Computed values

According to DFT-r2SCAN, Fe2GaGe (space group P4/mmm) has a theoretical density of 7.94 g cm⁻³, a cohesive energy of 3.90 eV/atom and a N(EF) of 0.555 per eV per atom.
At the r²SCAN+rVV10 level, Ti2CN4 (space group P3) shows a theoretical density of 3.15 g cm⁻³, a signed distance to the hull of all other phases (positive above) of 132 meV atom⁻¹, a cohesive energy of 6.31 eV/atom and a N(EF) of 0.19 per eV per atom.
According to r²SCAN+rVV10, MgB2C2 (space group Cmce) has a theoretical density of 2.45 g cm⁻³, a signed distance to the hull of all other phases (positive above) of -115 meV atom⁻¹ and a cohesive energy of 6.19 eV/atom.
According to DFT-r2SCAN, MgCu2Ag (space group P3) has a theoretical density of 7.19 g cm⁻³, a signed distance to the hull of all other phases (positive above) of 27 meV atom⁻¹, a cohesive energy of 3.17 eV/atom and a N(EF) of 0.34 per eV per atom.
According to DFT-r2SCAN, W3Ge2 (space group P4/mbm) has a theoretical density of 15.14 g cm⁻³, a signed distance to the hull of all other phases (positive above) of 478 meV atom⁻¹, a cohesive energy of 5.85 eV/atom and a N(EF) of 0.69 per eV per atom.
At the DFT-r2SCAN level, YHf3N3 (space group R-3m) shows a theoretical density of 11.26 g cm⁻³, a signed distance to the hull of all other phases (positive above) of 27 meV atom⁻¹, a cohesive energy of 7.05 eV/atom and a N(EF) of 0.42 per eV per atom.
At the r²SCAN+U level, Ni2CrO5 (space group I41/amd) shows a theoretical density of 4.47 g cm⁻³ and a signed distance to the hull of all other phases (positive above) of 73 meV atom⁻¹.
According to r²SCAN+rVV10, Cd2TeSe (space group Pna21) has a theoretical density of 5.71 g cm⁻³, a signed distance to the hull of all other phases (positive above) of 7 meV atom⁻¹ and a cohesive energy of 2.58 eV/atom.
According to r²SCAN+rVV10, Ag2ZnPtS4 (space group P2/c) has a theoretical density of 6.44 g cm⁻³, a signed distance to the hull of all other phases (positive above) of 133 meV atom⁻¹ and a cohesive energy of 3.62 eV/atom.
According to r²SCAN+U, SrMnWO6 (space group P6322) has a theoretical density of 5.84 g cm⁻³ and a signed distance to the hull of all other phases (positive above) of 39 meV atom⁻¹.
According to DFT-r2SCAN, SnSi5 (space group P-3m1) has a theoretical density of 3.33 g cm⁻³, a signed distance to the hull of all other phases (positive above) of 54 meV atom⁻¹, a cohesive energy of 4.38 eV/atom and a N(EF) of 0.09 per eV per atom.
According to r²SCAN+rVV10, GaSb3O6 (space group P-1) has a theoretical density of 5.51 g cm⁻³, a signed distance to the hull of all other phases (positive above) of 18 meV atom⁻¹ and a cohesive energy of 4.46 eV/atom.
At the DFT-r2SCAN level, Al2WN4 (space group Fd-3m) shows a theoretical density of 6.93 g cm⁻³, a signed distance to the hull of all other phases (positive above) of 112 meV atom⁻¹ and a cohesive energy of 5.92 eV/atom.
According to DFT-r2SCAN, Ti2Zn3Sn (space group Pmmm) has a theoretical density of 7.06 g cm⁻³, a cohesive energy of 3.09 eV/atom and a N(EF) of 0.459 per eV per atom.
At the rev-vdW-DF2 level, beryllium bromide (BeBr2) (space group Pbcm) shows a theoretical density of 3.78 g cm⁻³ and a signed distance to the hull of all other phases (positive above) of 26 meV atom⁻¹. Measurements on BeBr2 (orthorhombic, Ibam) find a density of 3.465 g/cm³ (298 K).
At the r²SCAN+rVV10 level, ZnInTe (space group Pc) shows a theoretical density of 6.14 g cm⁻³, a signed distance to the hull of all other phases (positive above) of 36 meV atom⁻¹, a cohesive energy of 2.60 eV/atom and a N(EF) of 0.14 per eV per atom.